Relaxed structures from a DFT study of In on B's site at the As core of the 30° Shockley partial in BAs (F-43m)

They can include metastable forms and reference structures, such as a clean host or a free molecule. Learned potentials proposed many of the starting structures, and made any amorphous part.

The defect in the dipole's cell (As288B287In, charge -1, net moment 1 μB), relaxed in r2SCAN:
576
Lattice="18.0959 -16.6167 0.8433 17.1672 16.6167 -0.6945 0 0 13.5337" pbc="T T T"
As 10.586 8 -0.266
B 24.26 8.642 -0.211
B 12.549 8.668 -0.167
B 14.589 3.102 -0.054
As 14.53 5.176 -0.112
As 20.401 5.18 -0.092
B 16.486 5.866 -0.09
B 22.338 5.879 -0.137
As 16.466 7.938 -0.104
As 22.32 7.94 -0.147
B 18.421 8.624 -0.099
As 12.557 10.74 -0.147
As 18.425 10.694 -0.076
B 14.529 11.41 -0.084
B 20.375 11.379 -0.095
As 18.517 2.414 -0.018
B 20.449 3.112 -0.045
As 20.398 13.447 -0.039
As 14.572 13.48 -0.017
B 16.543 14.17 0.008
As 10.895 -0.395 0.149
As 16.673 -0.353 0.089
B 12.8 0.321 0.085
B 18.6 0.342 0.068
B 22.654 -2.401 0.223
B 10.94 -2.476 0.252
As 24.705 -5.839 0.377
B 9.052 -5.289 0.401
As 9.043 -3.261 0.393
As 26.686 -3.011 0.421
As 7.092 -5.931 0.499
B 26.681 -5.122 0.47
B 5.172 -2.495 0.618
B 28.706 -2.37 0.774
As 5.221 -0.409 0.76
B 3.334 0.341 0.829
As 34.76 -0.354 0.972
B 32.847 0.354 1.018
As 3.482 2.431 1.032
B 5.462 3.095 1.084
As 5.585 5.191 1.142
As 28.85 -0.292 1.155
B 29.11 3.186 1.294
As 29.137 5.233 1.322
B 7.56 5.936 1.339
B 25.252 5.915 1.443
As 25.241 7.962 1.45
B 9.568 8.678 1.394
As 27.178 2.525 1.486
As 11.571 5.172 1.503
As 23.323 5.197 1.541
As 13.522 7.951 1.542
As 21.438 2.424 1.646
B 11.703 3.082 1.629
B 23.361 3.131 1.583
As 17.474 5.175 1.611
B 13.535 5.869 1.561
B 19.42 5.867 1.6
As 19.398 7.934 1.588
B 15.487 8.633 1.585
B 21.344 8.622 1.558
As 15.496 10.708 1.609
As 21.344 10.684 1.577
B 17.458 11.394 1.626
B 21.534 0.353 1.729
As 15.59 2.41 1.667
B 17.529 3.105 1.661
As 17.494 13.467 1.688
B 19.45 14.159 1.679
B 17.735 -13.474 1.844
As 13.763 -0.366 1.805
As 19.604 -0.347 1.762
As 25.396 -0.29 1.752
B 15.69 0.338 1.771
As 9.845 2.239 1.775
As 15.781 -14.173 1.852
As 17.791 -11.402 1.904
B 19.753 -10.712 1.92
As 19.776 -8.636 1.946
B 15.865 -7.946 1.944
As 15.852 -5.879 1.933
B 17.798 -5.185 1.921
As 11.917 -3.15 1.949
As 17.755 -3.114 1.873
B 13.844 -2.438 1.886
B 19.698 -2.419 1.87
As 8.085 -0.56 1.854
B 9.945 0.219 1.889
B 13.912 -10.699 1.956
As 13.92 -8.638 1.975
B 21.739 -7.945 1.989
As 21.735 -5.866 1.972
B 11.95 -5.215 1.988
B 23.696 -5.161 2.036
As 23.664 -3.084 1.965
B 25.618 -2.352 2.021
B 10.026 -7.981 2.074
As 10.018 -5.933 2.081
B 8.068 -2.565 2.095
As 25.674 -8.607 2.166
As 27.678 -5.841 2.21
B 6.121 -5.256 2.219
B 27.164 0.573 2.173
As 6.132 -3.206 2.26
B 29.666 -5.184 2.377
B 6.334 0.307 2.439
As 29.704 -3.106 2.451
B 31.707 -2.437 2.527
As 2.368 -0.364 2.502
B 0.451 0.348 2.549
As 31.896 -0.353 2.696
B 30.021 0.351 2.776
As 6.554 2.374 2.756
As 30.074 2.454 2.926
B 28.167 5.923 3.034
B 26.206 3.29 3.137
As 8.589 5.139 3.054
As 26.206 5.293 3.131
As 10.556 7.958 3.119
B 8.612 3.013 3.175
B 10.562 5.859 3.156
B 22.345 5.876 3.245
As 22.323 7.937 3.236
B 12.53 8.642 3.218
B 24.268 8.626 3.173
As 12.543 10.727 3.24
As 12.69 2.397 3.346
As 24.326 2.461 3.278
B 20.456 3.11 3.336
As 14.536 5.177 3.276
As 20.406 5.179 3.29
B 16.489 5.868 3.295
As 16.469 7.94 3.28
B 18.424 8.628 3.284
As 18.429 10.699 3.306
B 14.52 11.402 3.303
B 20.383 11.386 3.287
As 20.414 13.459 3.341
B 18.62 0.343 3.448
B 24.36 0.372 3.391
As 18.523 2.414 3.365
B 14.619 3.102 3.354
As 14.561 13.477 3.374
B 16.534 14.167 3.398
As 18.672 -14.177 3.532
As 16.689 -0.353 3.47
As 22.477 -0.332 3.459
B 12.778 0.316 3.494
B 14.84 -13.465 3.573
B 20.633 -13.478 3.563
As 14.876 -11.397 3.627
As 20.722 -11.404 3.615
B 16.826 -10.707 3.607
As 16.841 -8.637 3.63
B 18.794 -7.946 3.634
As 18.784 -5.874 3.622
B 14.871 -5.192 3.625
B 20.737 -5.182 3.644
As 14.831 -3.125 3.58
As 20.695 -3.11 3.588
B 16.766 -2.425 3.553
B 22.64 -2.401 3.611
As 10.863 -0.442 3.591
B 22.705 -10.724 3.671
As 11.004 -8.65 3.744
As 22.728 -8.634 3.698
B 12.945 -7.953 3.678
As 12.933 -5.893 3.67
B 10.943 -2.493 3.663
B 24.693 -7.913 3.812
As 24.704 -5.83 3.77
B 9.039 -5.253 3.792
As 9.021 -3.196 3.79
As 26.7 -3.024 3.799
As 7.094 -5.936 3.885
B 26.686 -5.127 3.853
B 5.199 -2.474 3.992
B 27.225 0.569 3.997
B 28.733 -2.387 4.137
As 5.31 -0.383 4.112
B 3.387 0.339 4.186
As 34.738 -0.356 4.381
As 28.981 -0.315 4.416
B 32.818 0.351 4.431
As 3.545 2.426 4.377
B 5.555 3.103 4.443
As 5.598 5.185 4.526
B 29.127 3.194 4.643
As 27.209 2.517 4.715
As 29.142 5.238 4.694
B 7.584 5.855 4.695
B 9.565 8.667 4.775
As 9.631 2.352 4.933
As 11.566 5.164 4.885
As 23.321 5.198 4.933
B 13.533 5.863 4.945
B 25.251 5.916 4.856
As 13.519 7.943 4.924
As 25.241 7.962 4.855
B 21.344 8.621 4.94
As 25.523 -0.275 5.012
As 21.436 2.425 5.038
B 11.612 3.08 4.964
B 17.542 3.106 5.05
B 23.357 3.133 4.973
As 17.479 5.176 4.995
B 19.422 5.867 4.982
As 19.399 7.934 4.971
B 15.485 8.629 4.967
As 15.496 10.703 4.991
As 21.342 10.682 4.961
B 17.459 11.392 5.008
B 15.704 0.337 5.15
B 21.516 0.353 5.137
As 15.608 2.411 5.057
As 17.5 13.465 5.067
B 19.458 14.161 5.056
As 15.769 -14.173 5.247
B 17.724 -13.474 5.237
As 13.783 -0.368 5.182
As 19.595 -0.348 5.164
B 9.814 0.288 5.233
As 17.788 -11.401 5.29
B 13.915 -10.696 5.334
B 19.752 -10.708 5.306
As 19.774 -8.633 5.332
B 15.865 -7.945 5.326
As 15.852 -5.879 5.317
B 17.797 -5.185 5.305
As 11.928 -3.165 5.337
As 17.754 -3.115 5.258
As 23.676 -3.069 5.346
B 13.85 -2.441 5.269
B 19.696 -2.419 5.256
As 13.921 -8.638 5.356
B 21.74 -7.944 5.373
As 21.739 -5.862 5.356
B 11.956 -5.226 5.375
B 23.701 -5.149 5.421
B 25.643 -2.338 5.385
As 25.692 -8.654 5.52
B 10.027 -7.985 5.454
As 10.021 -5.939 5.454
B 8.05 -2.564 5.53
As 27.673 -5.848 5.594
B 6.117 -5.257 5.601
As 6.12 -3.206 5.648
B 29.656 -5.184 5.766
As 29.689 -3.1 5.846
As 8.05 -0.561 5.817
B 6.244 0.327 5.844
B 31.685 -2.433 5.918
As 2.397 -0.361 5.865
B 0.482 0.348 5.916
As 31.796 -0.342 6.109
B 29.848 0.385 6.197
As 6.53 2.389 6.152
As 30.02 2.466 6.316
As 8.574 5.139 6.442
B 28.174 5.907 6.416
B 8.572 3.029 6.496
B 26.268 3.118 6.51
As 26.242 5.2 6.508
B 10.554 5.853 6.536
As 10.553 7.952 6.5
B 22.34 5.879 6.63
As 22.321 7.939 6.62
B 12.529 8.636 6.599
B 24.261 8.64 6.555
As 12.544 10.721 6.619
B 24.511 0.385 6.739
As 12.643 2.398 6.694
As 18.529 2.414 6.749
As 24.348 2.444 6.654
B 14.593 3.103 6.716
B 20.456 3.113 6.722
As 14.534 5.176 6.656
As 20.403 5.181 6.675
B 16.489 5.867 6.677
As 16.467 7.938 6.663
B 18.422 8.626 6.667
As 18.426 10.697 6.69
B 14.521 11.398 6.682
B 20.379 11.383 6.67
As 14.566 13.473 6.749
As 20.403 13.455 6.724
As 22.558 -0.33 6.82
B 18.605 0.342 6.835
B 16.539 14.166 6.773
As 18.699 -14.178 6.9
B 20.676 -13.48 6.92
B 16.765 -2.427 6.938
As 10.896 -0.394 6.921
As 16.68 -0.356 6.858
B 12.8 0.324 6.854
B 14.809 -13.47 6.959
As 14.865 -11.4 7.011
As 20.731 -11.406 6.992
B 16.819 -10.707 6.99
As 16.838 -8.636 7.014
B 18.792 -7.943 7.017
As 18.784 -5.871 7.005
B 14.87 -5.196 7.009
B 20.739 -5.178 7.025
As 14.832 -3.128 6.965
As 20.701 -3.104 6.968
B 10.942 -2.479 7.024
B 22.652 -2.396 6.99
B 22.71 -10.727 7.053
As 11.001 -8.657 7.128
As 22.731 -8.64 7.078
B 12.945 -7.963 7.062
As 12.933 -5.905 7.054
As 24.707 -5.845 7.144
B 24.704 -7.946 7.176
B 9.054 -5.295 7.17
B 26.68 -5.125 7.237
As 9.046 -3.27 7.165
As 26.685 -3.012 7.188
As 7.093 -5.934 7.265
B 5.18 -2.474 7.375
B 28.705 -2.372 7.541
As 5.236 -0.373 7.51
B 3.34 0.345 7.587
As 34.755 -0.357 7.734
B 32.843 0.353 7.782
As 3.532 2.43 7.764
B 5.545 3.105 7.838
As 28.848 -0.293 7.922
As 5.592 5.187 7.918
B 29.108 3.186 8.062
As 29.136 5.233 8.089
B 7.578 5.86 8.083
As 9.642 2.359 8.236
B 25.252 5.914 8.21
As 25.241 7.961 8.217
B 9.565 8.666 8.155
As 27.177 2.525 8.254
B 11.615 3.088 8.334
As 11.568 5.169 8.263
As 23.323 5.196 8.308
B 13.534 5.866 8.326
As 13.518 7.945 8.308
B 21.345 8.622 8.324
As 21.343 10.683 8.343
As 15.604 2.41 8.424
As 21.44 2.425 8.415
B 17.539 3.105 8.423
B 23.363 3.131 8.351
As 17.477 5.175 8.378
B 19.422 5.867 8.367
As 19.399 7.934 8.354
B 15.484 8.63 8.35
As 15.493 10.705 8.375
B 17.456 11.392 8.392
B 19.448 14.158 8.441
As 19.606 -0.347 8.53
As 25.395 -0.29 8.519
B 15.694 0.337 8.535
B 21.535 0.354 8.497
As 17.492 13.465 8.452
As 15.775 -14.173 8.613
B 17.726 -13.473 8.599
As 17.757 -3.115 8.641
B 19.699 -2.419 8.637
As 8.075 -0.566 8.615
As 13.767 -0.367 8.568
B 9.892 0.299 8.582
As 17.789 -11.401 8.667
B 13.911 -10.7 8.724
B 19.752 -10.707 8.682
As 13.92 -8.64 8.743
As 19.773 -8.634 8.71
B 15.865 -7.946 8.711
As 15.853 -5.879 8.701
As 21.734 -5.865 8.736
B 17.798 -5.185 8.689
As 11.924 -3.165 8.707
As 23.663 -3.082 8.728
B 13.847 -2.441 8.65
B 10.026 -7.984 8.842
B 21.738 -7.944 8.751
As 10.02 -5.938 8.848
B 11.954 -5.226 8.75
B 23.694 -5.158 8.795
B 25.617 -2.351 8.787
As 25.69 -8.652 8.902
B 8.067 -2.57 8.862
B 27.164 0.573 8.94
As 27.676 -5.85 8.973
B 6.12 -5.256 8.981
As 6.128 -3.206 9.019
B 29.663 -5.19 9.143
As 29.703 -3.11 9.217
B 6.322 0.304 9.206
B 31.706 -2.439 9.293
As 2.361 -0.364 9.256
B 0.446 0.348 9.306
As 31.896 -0.354 9.461
B 30.021 0.351 9.542
As 6.536 2.374 9.528
As 30.074 2.453 9.693
B 8.579 3.028 9.809
As 8.577 5.146 9.82
B 28.167 5.923 9.802
B 26.206 3.289 9.906
As 26.207 5.293 9.899
B 10.556 5.858 9.916
As 10.554 7.958 9.883
B 24.267 8.627 9.939
As 24.326 2.461 10.046
As 14.534 5.175 10.037
B 22.345 5.876 10.012
As 16.468 7.938 10.045
As 22.323 7.937 10.003
B 12.53 8.641 9.984
B 18.421 8.625 10.05
As 12.543 10.727 10.006
As 12.678 2.399 10.057
As 18.523 2.414 10.131
B 14.612 3.101 10.083
B 20.456 3.11 10.104
As 20.406 5.179 10.058
B 16.487 5.867 10.059
As 18.426 10.695 10.072
B 14.52 11.402 10.07
B 20.377 11.381 10.052
As 20.404 13.449 10.103
As 14.562 13.477 10.14
As 16.689 -0.353 10.236
As 22.477 -0.332 10.227
B 12.769 0.32 10.243
B 18.62 0.343 10.214
B 24.361 0.372 10.158
B 16.535 14.167 10.163
As 18.668 -14.176 10.272
B 14.84 -13.465 10.338
B 20.626 -13.474 10.284
As 14.832 -3.125 10.347
B 16.767 -2.425 10.32
As 10.852 -0.436 10.294
As 14.876 -11.397 10.393
As 20.718 -11.401 10.371
B 16.825 -10.706 10.372
B 22.7 -10.716 10.434
As 16.84 -8.636 10.397
B 12.946 -7.954 10.446
B 18.794 -7.945 10.4
As 12.934 -5.894 10.436
As 18.784 -5.874 10.389
B 14.872 -5.193 10.392
B 20.737 -5.182 10.409
As 20.695 -3.11 10.354
B 10.943 -2.493 10.393
B 22.64 -2.401 10.376
As 11.005 -8.651 10.512
As 22.725 -8.63 10.458
B 24.694 -7.916 10.544
As 24.704 -5.832 10.517
As 7.093 -5.934 10.649
B 9.038 -5.253 10.557
B 26.686 -5.126 10.614
As 9.021 -3.196 10.553
As 26.7 -3.024 10.563
B 5.184 -2.495 10.747
B 27.226 0.568 10.764
B 28.733 -2.387 10.902
As 5.274 -0.42 10.855
B 3.366 0.335 10.939
As 34.739 -0.355 11.145
As 3.482 2.431 11.1
B 5.448 3.11 11.15
As 28.982 -0.315 11.182
B 32.819 0.351 11.196
As 5.581 5.196 11.291
As 9.777 2.267 11.42
B 29.13 3.194 11.411
B 7.561 5.931 11.428
As 27.211 2.516 11.483
As 29.143 5.238 11.462
B 9.567 8.681 11.536
As 11.564 5.172 11.645
B 25.25 5.918 11.623
As 25.24 7.964 11.621
B 11.662 3.083 11.686
B 23.355 3.133 11.741
As 23.32 5.198 11.701
B 13.532 5.866 11.708
B 19.42 5.866 11.749
As 13.522 7.948 11.69
As 19.397 7.933 11.737
B 15.487 8.63 11.732
B 21.343 8.621 11.707
As 21.34 10.682 11.727
As 25.523 -0.275 11.779
As 15.592 2.41 11.81
As 21.433 2.424 11.806
B 17.531 3.105 11.81
As 17.475 5.175 11.76
As 15.498 10.706 11.757
B 17.46 11.392 11.774
As 17.5 13.465 11.834
B 19.458 14.159 11.823
As 13.774 -0.366 11.939
As 19.594 -0.348 11.932
B 9.834 0.257 11.942
B 15.697 0.338 11.911
B 21.515 0.353 11.905
As 15.774 -14.174 12.009
B 17.731 -13.474 11.994
As 17.753 -3.115 12.025
B 13.847 -2.438 12.031
B 19.695 -2.419 12.024
As 17.788 -11.402 12.054
B 13.916 -10.696 12.102
B 19.751 -10.709 12.069
As 13.921 -8.636 12.125
As 19.775 -8.634 12.096
B 15.866 -7.945 12.094
B 21.74 -7.941 12.137
As 15.852 -5.878 12.084
As 21.738 -5.862 12.12
B 11.952 -5.218 12.136
B 17.797 -5.185 12.073
As 11.922 -3.154 12.09
As 23.678 -3.073 12.109
B 10.026 -7.983 12.22
As 10.02 -5.936 12.22
B 23.703 -5.155 12.179
B 25.644 -2.339 12.151
As 25.676 -8.609 12.258
B 8.048 -2.551 12.291
As 27.675 -5.839 12.358
B 6.116 -5.255 12.367
As 6.117 -3.205 12.412
B 29.66 -5.178 12.532
As 29.692 -3.095 12.612
As 8.035 -0.537 12.555
As 2.393 -0.362 12.632
B 6.159 0.249 12.589
B 31.689 -2.43 12.685
B 0.48 0.348 12.684
As 6.186 2.284 12.844
As 31.799 -0.339 12.876
B 29.851 0.385 12.964
As 30.026 2.466 13.083
As 8.573 5.435 13.189
B 28.174 5.908 13.183
B 26.268 3.119 13.277
As 26.242 5.201 13.275
B 10.588 5.926 13.298
As 24.348 2.444 13.421
In 8.501 2.969 13.367
B 24.511 0.384 13.506
As 12.644 2.392 13.461
As 22.559 -0.333 13.587
As 18.692 -14.177 13.667
B 14.817 -13.471 13.726
B 20.662 -13.481 13.687
As 14.826 -3.124 13.731
As 20.702 -3.105 13.736
B 16.761 -2.425 13.704
As 14.868 -11.4 13.778
As 20.725 -11.406 13.758
B 16.821 -10.709 13.757
B 22.7 -10.72 13.818
As 16.84 -8.637 13.781
As 22.727 -8.634 13.844
B 12.943 -7.957 13.829
B 18.794 -7.945 13.784
As 12.929 -5.895 13.821
As 18.786 -5.873 13.772
B 14.868 -5.193 13.776
B 20.741 -5.179 13.793
As 11 -8.655 13.894
B 24.698 -7.933 13.943
